{"compound": "InGaZnO4 quenched into the amorphous state at 3 K ps⁻¹", "system": "Ga atom (bonded to 4 O; to 5 O without the defect; 2.53 Å from the defect) at an O vacancy (charge +2; the missing O was bonded to 1 In, 2 Ga and 1 Zn; nearest metals In at 2.2 Å, Zn at 2.4 Å, Ga at 2.5 Å, Ga at 2.8 Å and In at 3.1 Å)", "method": "r²SCAN", "remark": "not checked against measurements; a learned potential made the glass; without the cell's charged background, about 0.2 eV higher per unit of positive charge; with the core hole its sign may differ", "initial-state gallium 1s core-electron binding energy minus its mean value in the film without defects [eV]": -0.12, "Ga 1s BE shift (initial state only, same atom, defective minus pristine) [eV]": -0.01}
{"compound": "non-crystalline In–Ga–Zn oxide with [In]:[Ga]:[Zn] = 1:1:2", "system": "Ga atom (bonded to 5 O; 3.73 Å from the defect) at interstitial H (charge +1; as a hydroxyl; nearest metals Zn at 2.2 Å, Zn at 2.5 Å, Zn at 2.5 Å, In at 2.7 Å and Zn at 3.1 Å)", "method": "r²SCAN", "remark": "not checked against measurements; a learned potential made the glass; without the cell's charged background, about 0.2 eV higher per unit of positive charge; with the core hole its sign may differ", "initial-state gallium 1s core-electron binding energy minus its mean value in the film without defects [eV]": -0.40, "Ga 1s BE shift (initial state only, same atom, defective minus pristine) [eV]": -0.03}
{"compound": "amorphous Ga2O3", "system": "Ga atom (with a share of the trapped electrons; neighbours O at 1.87 and 1.91 Å; H at 1.66 Å; nearest metal Ga at 2.41 Å; 1.66 Å from the defect) at an O vacancy holding one H (charge -1; as H on metal; the missing O was bonded to 4 Ga; nearest metals Ga at 1.9 Å, Ga at 2.1 Å, Ga at 2.2 Å, Ga at 2.3 Å and Ga at 3.2 Å)", "method": "r²SCAN", "remark": "not checked against measurements; a learned potential made the glass; metals trap two of the electrons, and in HSE06 such forms are almost never as stable as charge +1; without the cell's charged background, about 0.2 eV higher per unit of positive charge; with the core hole its sign may differ", "initial-state gallium 1s core-electron binding energy minus its mean value in the film without defects [eV]": 0.07, "Ga 1s BE shift (initial state only, same atom, defective minus pristine) [eV]": 0.15}
{"compound": "amorphous oxide of Ga and Zn in the atomic ratio 2:1", "system": "Ga atom (bonded to 4 O; 2.59 Å from the defect) at interstitial H (charge -1; as H on metal; nearest metals Ga at 1.6 Å, Ga at 1.9 Å, Ga at 2.6 Å, Zn at 2.7 Å and Zn at 3.2 Å)", "method": "r²SCAN", "remark": "not checked against measurements; a learned potential made the glass; usually not the lowest form at this charge; without the cell's charged background, about 0.2 eV higher per unit of positive charge; with the core hole its sign may differ", "initial-state gallium 1s core-electron binding energy minus its mean value in the film without defects [eV]": -0.18, "Ga 1s BE shift (initial state only, same atom, defective minus pristine) [eV]": 0.02}
{"compound": "amorphous In-Ga-Zn oxide (In:Ga:Zn = 2:3:1)", "system": "Ga atom (bonded to 4 O; 2.50 Å from the defect) at interstitial H (charge -1; as a hydroxyl; nearest metals Ga at 2.5 Å, In at 2.5 Å, Ga at 2.6 Å, Ga at 3.0 Å and Ga at 3.0 Å)", "method": "r²SCAN", "remark": "not checked against measurements; a learned potential made the glass; it may ionize in a larger cell; metals trap two of the electrons, and in HSE06 such forms are almost never as stable as charge +1; without the cell's charged background, about 0.2 eV higher per unit of positive charge; with the core hole its sign may differ", "initial-state gallium 1s core-electron binding energy minus its mean value in the film without defects [eV]": 0.03, "Ga 1s BE shift (initial state only, same atom, defective minus pristine) [eV]": 0.15}
{"compound": "non-crystalline In–Ga–Zn oxide with [In]:[Ga]:[Zn] = 1:3:2", "system": "Ga atom (bonded to 5 O; 2.55 Å from the defect) at interstitial H (charge -1; as a hydroxyl; nearest metals Zn at 2.4 Å, Zn at 2.5 Å, Ga at 2.5 Å, Zn at 2.8 Å and In at 3.1 Å)", "method": "r²SCAN", "remark": "not checked against measurements; a learned potential made the glass; metals trap two of the electrons, and in HSE06 such forms are almost never as stable as charge +1; includes a lasting rearrangement of the glass; without the cell's charged background, about 0.2 eV higher per unit of positive charge; with the core hole its sign may differ", "initial-state gallium 1s core-electron binding energy minus its mean value in the film without defects [eV]": -0.13, "Ga 1s BE shift (initial state only, same atom, defective minus pristine) [eV]": -0.23}
{"compound": "non-crystalline In–Ga–Zn oxide with [In]:[Ga]:[Zn] = 1:3:6", "system": "Ga atom (bonded to 4 O; 3.59 Å from the defect) at an O vacancy holding one H (charge +1; as H on metal; the missing O was bonded to 1 Ga and 3 Zn; nearest metals Zn at 1.7 Å, Zn at 1.9 Å, Zn at 2.2 Å, Ga at 2.9 Å and Zn at 2.9 Å)", "method": "r²SCAN", "remark": "not checked against measurements; a learned potential made the glass; without the cell's charged background, about 0.2 eV higher per unit of positive charge; with the core hole its sign may differ", "initial-state gallium 1s core-electron binding energy minus its mean value in the film without defects [eV]": -0.23, "Ga 1s BE shift (initial state only, same atom, defective minus pristine) [eV]": 0.07}
{"compound": "non-crystalline In–Ga–Zn oxide with [In]:[Ga]:[Zn] = 3:2:1", "system": "Ga atom (bonded to 4 O; 3.47 Å from the defect) at interstitial H (charge -1; as a hydroxyl; nearest metals Zn at 2.3 Å, Ga at 2.5 Å, In at 2.7 Å, In at 2.7 Å and In at 2.7 Å)", "method": "r²SCAN", "remark": "not checked against measurements; a learned potential made the glass; it may ionize in a larger cell; metals trap two of the electrons, and in HSE06 such forms are almost never as stable as charge +1; includes a lasting rearrangement of the glass; without the cell's charged background, about 0.2 eV higher per unit of positive charge; with the core hole its sign may differ", "initial-state gallium 1s core-electron binding energy minus its mean value in the film without defects [eV]": 0.20, "Ga 1s BE shift (initial state only, same atom, defective minus pristine) [eV]": 0.05}
{"compound": "amorphous oxide of In and Ga in the atomic ratio 1:1", "system": "Ga atom (bonded to 6 O; 3.69 Å from the defect) at an O vacancy holding one H (charge +1; as H on metal; the missing O was bonded to 4 In; nearest metals In at 2.2 Å, In at 2.3 Å, In at 2.4 Å, In at 2.5 Å and In at 3.7 Å)", "method": "r²SCAN", "remark": "not checked against measurements; a learned potential made the glass; without the cell's charged background, about 0.2 eV higher per unit of positive charge; with the core hole its sign may differ", "initial-state gallium 1s core-electron binding energy minus its mean value in the film without defects [eV]": -0.18, "Ga 1s BE shift (initial state only, same atom, defective minus pristine) [eV]": -0.01}
{"compound": "non-crystalline In–Ga–Zn oxide with [In]:[Ga]:[Zn] = 4:1:1", "system": "Ga atom (bonded to 5 O; 3.86 Å from the defect) at interstitial H (charge +1; as a hydroxyl; nearest metals Zn at 2.5 Å, In at 2.6 Å, Ga at 2.6 Å, In at 2.7 Å and In at 3.0 Å)", "method": "r²SCAN", "remark": "not checked against measurements; a learned potential made the glass; without the cell's charged background, about 0.2 eV higher per unit of positive charge; with the core hole its sign may differ", "initial-state gallium 1s core-electron binding energy minus its mean value in the film without defects [eV]": -0.17, "Ga 1s BE shift (initial state only, same atom, defective minus pristine) [eV]": -0.15}
{"compound": "non-crystalline In–Ga–Zn oxide with [In]:[Ga]:[Zn] = 2:2:1", "system": "Ga atom (bonded to 5 O; 3.87 Å from the defect) at interstitial H (charge -1; as H on metal; nearest metals In at 2.0 Å, Ga at 2.1 Å, In at 2.2 Å, Ga at 2.6 Å and Ga at 3.0 Å)", "method": "r²SCAN", "remark": "not checked against measurements; a learned potential made the glass; usually not the lowest form at this charge; without the cell's charged background, about 0.2 eV higher per unit of positive charge; with the core hole its sign may differ", "initial-state gallium 1s core-electron binding energy minus its mean value in the film without defects [eV]": -0.28, "Ga 1s BE shift (initial state only, same atom, defective minus pristine) [eV]": -0.17}
{"compound": "non-crystalline In–Ga–Zn oxide with [In]:[Ga]:[Zn] = 2:1:1", "system": "Ga atom (bonded to 4 O; 3.76 Å from the defect) at interstitial H (charge -1; as H on metal; nearest metals Zn at 1.6 Å, In at 1.8 Å, In at 3.2 Å, In at 3.4 Å and Ga at 3.5 Å)", "method": "r²SCAN", "remark": "not checked against measurements; a learned potential made the glass; usually not the lowest form at this charge; includes a lasting rearrangement of the glass; without the cell's charged background, about 0.2 eV higher per unit of positive charge; with the core hole its sign may differ", "initial-state gallium 1s core-electron binding energy minus its mean value in the film without defects [eV]": -0.39, "Ga 1s BE shift (initial state only, same atom, defective minus pristine) [eV]": 0.00}
{"compound": "non-crystalline In–Ga–Zn oxide with [In]:[Ga]:[Zn] = 2:1:2", "system": "Ga atom (bonded to 4 O; 3.50 Å from the defect) at an O vacancy (charge 0; the missing O was bonded to 2 In and 2 Zn; nearest metals Zn at 1.8 Å, In at 1.9 Å, Zn at 2.2 Å, In at 2.5 Å and In at 2.9 Å)", "method": "r²SCAN", "remark": "not checked against measurements; a learned potential made the glass; it may ionize in a larger cell; with the core hole its sign may differ", "initial-state gallium 1s core-electron binding energy minus its mean value in the film without defects [eV]": 0.42, "Ga 1s BE shift (initial state only, same atom, defective minus pristine) [eV]": 0.06}
{"compound": "amorphous oxide of In and Ga in the atomic ratio 2:1", "system": "Ga atom (bonded to 5 O; 3.06 Å from the defect) at an O vacancy holding one H (charge +1; as H on metal; the missing O was bonded to 2 In and 1 Ga; nearest metals In at 2.0 Å, In at 2.1 Å, Ga at 2.8 Å, In at 3.1 Å and Ga at 3.2 Å)", "method": "r²SCAN", "remark": "not checked against measurements; a learned potential made the glass; includes a lasting rearrangement of the glass; without the cell's charged background, about 0.2 eV higher per unit of positive charge; with the core hole its sign may differ", "initial-state gallium 1s core-electron binding energy minus its mean value in the film without defects [eV]": 0.17, "Ga 1s BE shift (initial state only, same atom, defective minus pristine) [eV]": -0.09}
{"compound": "non-crystalline In–Ga–Zn oxide with [In]:[Ga]:[Zn] = 1:2:1", "system": "Ga atom (bonded to 5 O; to 6 O without the defect; 3.79 Å from the defect) at interstitial H (charge -1; as a hydroxyl; nearest metals Ga at 2.5 Å, Ga at 2.6 Å, Ga at 2.6 Å, Ga at 2.6 Å and In at 2.6 Å)", "method": "r²SCAN", "remark": "not checked against measurements; a learned potential made the glass; metals trap two of the electrons, and in HSE06 such forms are almost never as stable as charge +1; without the cell's charged background, about 0.2 eV higher per unit of positive charge; with the core hole its sign may differ", "initial-state gallium 1s core-electron binding energy minus its mean value in the film without defects [eV]": 0.15, "Ga 1s BE shift (initial state only, same atom, defective minus pristine) [eV]": -0.12}
{"compound": "non-crystalline In–Ga–Zn oxide with [In]:[Ga]:[Zn] = 3:1:2", "system": "Ga atom (with a share of the trapped electrons; neighbours O at 1.86, 1.87 and 1.90 Å; nearest metal In at 2.57 Å; 1.85 Å from the defect) at an O vacancy holding one H (charge -1; as H on metal; the missing O was bonded to 2 In, 1 Ga and 1 Zn; nearest metals Ga at 1.9 Å, Zn at 1.9 Å, In at 2.1 Å, In at 2.3 Å and In at 3.7 Å)", "method": "r²SCAN", "remark": "not checked against measurements; a learned potential made the glass; metals trap two of the electrons, and in HSE06 such forms are almost never as stable as charge +1; without the cell's charged background, about 0.2 eV higher per unit of positive charge; with the core hole its sign may differ", "initial-state gallium 1s core-electron binding energy minus its mean value in the film without defects [eV]": 0.09, "Ga 1s BE shift (initial state only, same atom, defective minus pristine) [eV]": -0.03}
{"compound": "non-crystalline In–Ga–Zn oxide with [In]:[Ga]:[Zn] = 4:2:3", "system": "Ga atom (bonded to 4 O; 3.61 Å from the defect) at interstitial H (charge -1; as H on metal; nearest metals In at 1.8 Å, In at 2.2 Å, Zn at 2.4 Å, In at 2.5 Å and In at 3.1 Å)", "method": "r²SCAN", "remark": "not checked against measurements; a learned potential made the glass; usually not the lowest form at this charge; without the cell's charged background, about 0.2 eV higher per unit of positive charge; with the core hole its sign may differ", "initial-state gallium 1s core-electron binding energy minus its mean value in the film without defects [eV]": 0.19, "Ga 1s BE shift (initial state only, same atom, defective minus pristine) [eV]": -0.04}
{"compound": "non-crystalline In–Ga–Zn oxide with [In]:[Ga]:[Zn] = 5:1:3", "system": "Ga atom (neighbours O at 1.84, 1.90, 1.90, 2.03 and 2.06 Å; nearest metal In at 3.00 Å), defect-free, quenched sample 3", "method": "r²SCAN", "remark": "not checked against measurements; a learned potential made the glass", "initial-state gallium 1s core-electron binding energy minus its mean value in the film without defects [eV]": 0.24}
{"compound": "amorphous In-Ga-Zn oxide (In:Ga:Zn = 3:1:1)", "system": "Ga atom (bonded to 5 O; 3.97 Å from the defect) at interstitial H (charge -1; as H on metal; nearest metals In at 1.8 Å, In at 2.2 Å, Ga at 2.9 Å, In at 3.0 Å and Zn at 3.7 Å)", "method": "r²SCAN", "remark": "not checked against measurements; a learned potential made the glass; usually not the lowest form at this charge; includes a lasting rearrangement of the glass; without the cell's charged background, about 0.2 eV higher per unit of positive charge; with the core hole its sign may differ", "initial-state gallium 1s core-electron binding energy minus its mean value in the film without defects [eV]": -0.03, "Ga 1s BE shift (initial state only, same atom, defective minus pristine) [eV]": -0.09}